First-principles data

Crystal	Symmetry	Theory	Formation enthalpy [eV atom⁻¹]
Mg₂MoN₂Cl	P6̄m2	PET-MAD-S 1.6 (machine-learned potential)	-0.9